First-principles data

| crystal | space group | case | functional | remark | result |
|---|---|---|---|---|---|
| Cu₂Sn₃ | No. 194 | (0001) surface plane, 12.6 Å film | PBEsol | - | mean density of states in a window of roughly ±0.2 eV centred on EF 0.514 states/eV per atom |
| BaCu2Al | - | (11-20) film, about 13 Å thick (on the ordered crystal's own axes), with La for the outermost Ba | MGGAC | - | mean density of states in a window of roughly ±0.2 eV centred on EF 0.667 states/eV per atom |
| SrCu | No. 166 | - | HSE06 | - | mean density of states in a window of roughly ±0.2 eV centred on EF 0.479 states/eV per atom |
| Au6Cu5In | P2/m | (001) surface, 13.3 Å film | HSE06 | - | mean density of states in a window of roughly ±0.2 eV centred on EF 0.213 states/eV per atom |
| Ga₃Al₂N₃P₂ | No. 160 | - | PBEsol | - | mean density of states in a window of roughly ±0.2 eV centred on EF 0.086 states/eV per atom |
| Mg₃Ge₂ | No. 96 | (100) surface plane, 5.3 Å film | r2SCAN | doubtful | mean density of states in a window of roughly ±0.2 eV centred on EF 0.235 states/eV per atom |
| Rh₅Pd | No. 123 | - | PBEsol | - | mean density of states in a window of roughly ±0.2 eV centred on EF 1.476 states/eV per atom |
| MgNbCo₂ | - | thin film exposing the (110) face, about 11 Å thick | HSE06 | - | mean density of states in a window of roughly ±0.2 eV centred on EF 0.412 states/eV per atom; spin polarization ratio near the Fermi energy -0.38 %; maximum local spin moment 1.663 μ_B |
| Hf2TlC | P63/mmc | - | PBEsol | - | mean density of states in a window of roughly ±0.2 eV centred on EF 0.259 states/eV per atom |
| Ru5Rh | Cm | - | vdW-DF2 | - | mean density of states in a window of roughly ±0.2 eV centred on EF 0.893 states/eV per atom |
| Fe7Co | P-6m2 | (11-20) surface, 3.6 Å film | PBEsol | doubtful: the cells may differ in a second way, such as a distortion that only some of them made, so their differences needn't come from the stated change | mean density of states in a window of roughly ±0.2 eV centred on EF 0.933 states/eV per atom; spin polarization ratio near the Fermi energy -62.40 %; maximum local spin moment 2.943 μ_B |
| LaAg₂Si₂ | No. 139 | (100) surface plane, 8.5 Å film | HSE06 | - | mean density of states in a window of roughly ±0.2 eV centred on EF 0.387 states/eV per atom |
| CaZrP | No. 129 | (100) surface plane, 10.2 Å film | PBEsol | - | mean density of states in a window of roughly ±0.2 eV centred on EF 0.650 states/eV per atom |
| MgCu2Zn4 | R-3m | - | BEEF-vdW | - | mean density of states in a window of roughly ±0.2 eV centred on EF 0.193 states/eV per atom |
| Ag₂Cu₂TeO₆ | - | thin film exposing the (010) face, about 9 Å thick (on the ordered crystal's own axes), with Cr for the outermost Cu | BEEF-vdW | - | mean density of states in a window of roughly ±0.2 eV centred on EF 0.315 states/eV per atom; spin polarization ratio near the Fermi energy -82.64 %; maximum local spin moment 2.585 μ_B |
| LaNi2GeSb | P4/nmm | (110) surface, 6.4 Å film | r2SCAN | - | mean density of states in a window of roughly ±0.2 eV centred on EF 0.826 states/eV per atom |
| MgAu₂AgAl₂ | No. 164 | (101̄0) surface plane, 15.5 Å film | PBEsol | - | mean density of states in a window of roughly ±0.2 eV centred on EF 0.338 states/eV per atom |
| CaMg2Cu4 | I4/mmm | (100) surface, 9.9 Å film | LDA | doubtful | mean density of states in a window of roughly ±0.2 eV centred on EF 0.430 states/eV per atom |
| TiRhCoSn | No. 216 | (110) surface plane, 6.5 Å film | LDA | not the ground state | mean density of states in a window of roughly ±0.2 eV centred on EF 0.638 states/eV per atom |
| RhPdZnGa | No. 216 | (110) surface plane, 17.0 Å film | PBEsol | - | mean density of states in a window of roughly ±0.2 eV centred on EF 0.389 states/eV per atom |
| Y₂InSn₂ | No. 127 | (100) surface plane, 7.7 Å film | r2SCAN+D3(BJ)-ATM | doubtful | mean density of states in a window of roughly ±0.2 eV centred on EF 0.442 states/eV per atom |
| La₆AuAg₂ | No. 164 | (101̄1) surface plane, 8.5 Å film | PBEsol | - | mean density of states in a window of roughly ±0.2 eV centred on EF 1.355 states/eV per atom |
| TiMo2 | P-3m1 | (0001) surface, 8.3 Å film | HSE06 | - | mean density of states in a window of roughly ±0.2 eV centred on EF 0.770 states/eV per atom |
| La₂Ru₂Ga₂C | No. 12 | (100) surface plane, 12.9 Å film | N12 | - | mean density of states in a window of roughly ±0.2 eV centred on EF 0.656 states/eV per atom |
| Sr₂AgGa | No. 123 | (110) surface plane, 10.8 Å film | HSE06 | doubtful | mean density of states in a window of roughly ±0.2 eV centred on EF 0.503 states/eV per atom |
| Cu₃AsSe₄ | No. 31 | (110) surface plane, 10.1 Å film | r2SCAN | - | mean density of states in a window of roughly ±0.2 eV centred on EF 0.562 states/eV per atom |
| NbW | - | (111) film, about 7 Å thick, with V for the outermost Nb | r2SCAN | - | mean density of states in a window of roughly ±0.2 eV centred on EF 0.668 states/eV per atom; spin polarization ratio near the Fermi energy 21.71 %; maximum local spin moment 2.234 μ_B |
| LaCu₂F₆ | No. 12 | - | PBEsol | - | mean density of states in a window of roughly ±0.2 eV centred on EF 0.304 states/eV per atom; spin polarization ratio near the Fermi energy -100 %; maximum local spin moment 0.411 μ_B |
| neodymium monotelluride (NdTe) | - | thin film exposing the (001) face, about 10 Å thick | PBEsol+SOC | doubtful | mean density of states in a window of roughly ±0.2 eV centred on EF 3.353 states/eV per atom |
| YAu₂Ga₂ | No. 129 | (100) surface plane, 10.6 Å film | HSE06 | - | mean density of states in a window of roughly ±0.2 eV centred on EF 0.408 states/eV per atom |
| TiNbWAl | No. 216 | (110) surface plane, 11.2 Å film | PBEsol | - | mean density of states in a window of roughly ±0.2 eV centred on EF 0.709 states/eV per atom |
| SrHfIr2Al | I-4m2 | (100) surface, 12.7 Å film | PBEsol | - | mean density of states in a window of roughly ±0.2 eV centred on EF 0.539 states/eV per atom |